tetragonal Hf5Te4 (I4/m), point defect Ba_Hf (12-fold site), 1 out of 15 | PET-OMat-S (machine-learned potential) | energy of substitution 2.91 eV
triclinic Hf3Nb4C2N5 (P1), point defect Se_N (site 3 of 5), 1 out of 10 | LDA (remark: doubtful: it includes the strain energy of another functional's geometry) | energy of substitution 5.59 eV